With r2SCAN (VASP), we obtain for Te on Si's site at the stacking fault (4,1) on (0001) in SiC (space group P63mc) (4H polytype, Zhdanov numbers counted towards the Si face, charge 0) (remark: not checked against measurements) a ΔE$_{seg}$ = E(site nearest fault plane) − E(bulk hexagonal site) of -0.267 eV and a ΔE$_{seg}$ = E(lowest-energy site near fault) − E(bulk hexagonal site) of -0.305 eV. With PBEsol on r2SCAN geometries, we obtain for F on O's site at the I2 stacking fault on (0001) in ZnO (zinc oxide) (space group P6$_{3}$mc) (q = +1) (remark: not checked against measurements) a dopant segregation energy at the site closest to the fault plane, taken from the side of the polar fault with the lower dopant energy, negative values meaning segregation is favored of 0.070 eV and a minimum segregation energy over sites near the planar fault, for the side of the polar fault on which the defect has the lower energy, negative if bound to the fault of 0.008 eV. With r²SCAN, we obtain for In on Ru's site at the coherent twin boundary on (10-11) in Ru (space group P63/mmc) (remark: not checked against measurements) a segregation energy at the smaller site in the fault plane (negative = bound) of -0.075 eV and a segregation energy at the lowest-energy site near the fault (negative = bound) of -0.239 eV. With r2SCAN (VASP), we obtain for Si on Ga's site at the antiphase boundary on (110) in GaSb (gallium antimonide) (space group F$\bar{4}$3m) (q = +1) (remark: not checked against measurements) a ΔE$_{seg}$ (site adjacent to the fault plane, nearest position, negative = segregation favored) of -0.205 eV. With r²SCAN, we obtain for Cu on Au's site at the top of the slip by 1/6[11-2] on (111) in Au (space group Fm-3m) (remark: not checked against measurements) a ΔE$_{seg}$ (site adjacent to the fault plane, nearest position, negative = segregation favored) of 0.049 eV, a segregation energy at the lowest-energy site near the fault (negative = bound) of 0.001 eV and a Δγ per 1% of sites (dilute random solution estimate) of 0.2 mJ/m². Calculations on In on Al's site at the top of the slip by 1/6[11-2] on (111) in Al (space group Fm$\bar{3}$m) with PBEsol on r2SCAN geometries (remark: not checked against measurements) yield a ΔE$_{seg}$ (site adjacent to the fault plane, nearest position, negative = segregation favored) of -0.097 eV. Calculations on Ta in place of one Co atom 0.9 Å below the Co/Si-terminated CoSi(100) surface with BEEF-vdW on rescaled rev-vdW-DF2 geometries (remark: the same calculation in rev-vdW-DF2 missed its lab check on pure metals) yield an energy of segregation from the corresponding site 4.3 Å deep to this site (negative if favorable) of -1.51 eV. With PBEsol on r2SCAN geometries, we obtain for Pd on W's site at the coherent twin boundary on (112) in W (space group Im$\bar{3}$m) (remark: not checked against measurements) a ΔE$_{seg}$ (site adjacent to the fault plane, nearest position, negative = segregation favored) of -0.441 eV and a segregation energy at the lowest-energy site near the fault (negative = bound) of -0.696 eV. Calculations on P on N's site at the intrinsic stacking fault on (111) in GaN (space group F-43m) (charge 0) with r²SCAN (remark: not checked against measurements) yield a ΔE$_{seg}$ (site adjacent to the fault plane, nearest position, negative = segregation favored) of 0.087 eV, a segregation energy at the lowest-energy site near the fault (negative = bound) of -0.007 eV and a Δγ per 1% of sites (dilute random solution estimate) of 2.4 mJ/m². Calculations on Fe on Ga's site at the extrinsic stacking fault on (111) in GaAs (space group F-43m) (charge 0) with PBEsol on rescaled r2SCAN geometries (VASP) (remark: not checked against measurements) yield a ΔE$_{seg}$ (site adjacent to the fault plane, nearest position, negative = segregation favored) of -0.010 eV and a segregation energy at the lowest-energy site near the fault (negative = bound) of -0.032 eV. Calculations on Ge on In's site at the I1 stacking fault on (0001) in InN (indium nitride) (space group P6$_{3}$mc) (q = +1) with r²SCAN (remark: not checked against measurements) yield a dopant segregation energy at the site closest to the fault plane, taken from the side of the polar fault with the lower dopant energy, negative values meaning segregation is favored of 0.034 eV and a minimum segregation energy over sites near the planar fault, for the side of the polar fault on which the defect has the lower energy, negative if bound to the fault of 0.001 eV. With rev-vdW-DF2, we obtain for W in place of one Si atom in the top plane of the Si-terminated MnP-type RhSi(011) surface (axes b < a < c) (remark: this method missed its lab check on pure metals; magnetic, but relaxed without spin; reference state: a whole plane shifted sideways, so it may depend on the slab's size) an energy of segregation from the corresponding site 4.2 Å deep to this site (negative if favorable) of 0.34 eV. With r2SCAN+rVV10 on rescaled rev-vdW-DF2 geometries, we obtain for substitutional Cl at the Ni site 1.4 Å below the Al-terminated NiAl(100) surface (remark: the same calculation in rev-vdW-DF2 missed its lab check on pure metals; metastable, as the impurity lies over 1 eV lower away from the site) an energy of segregation from the corresponding site 4.3 Å deep to this site (negative if favorable) of -0.22 eV. Calculations on Cl in place of one Ti atom 2.2 Å below the Ti(0001) surface (Cl relaxes off the site) with rev-vdW-DF2 (remark: this method missed its lab check on pure metals; magnetic, but relaxed without spin; a whole plane shifted sideways, so it may depend on the slab's size; metastable, as a structure with a displaced host atom lies lower; reference state: a whole plane shifted sideways, so it may depend on the slab's size) yield an energy of segregation from the corresponding site 4.5 Å deep to this site (negative if favorable) of -0.08 eV. With RPBE on rescaled rev-vdW-DF2 geometries, we obtain for F_Si in δ-Ni$_{2}$Si(100) (Ni termination, depth 0.6 Å) (indexed with b < a < c, F off-site after relaxation) (remark: the same calculation in rev-vdW-DF2 missed its lab check on pure metals) an energy of segregation from the corresponding site 3.5 Å deep to this site (negative if favorable) of -2.17 eV. Calculations on P on Ge's site at the coherent twin boundary on (111) in Ge (space group Fd$\bar{3}$m) (charge state 0, with its electron or hole retained, as under heavy doping) with PBEsol on rescaled r2SCAN geometries (VASP) (remark: not checked against measurements) yield a ΔE$_{seg}$ (site adjacent to the fault plane, nearest position, negative = segregation favored) of -0.029 eV and a segregation energy at the lowest-energy site near the fault (negative = bound) of -0.029 eV.